Calculations on Ba2PrRuO6 (C2/m) (at 300 K) with r²SCAN yield an a-axis lattice thermal conductivity of 1.9 W/(m·K), a b-direction phonon thermal conductivity kph of 1.8 W/(m·K) and a LTC along the c-axis of 2.0 W/(m·K).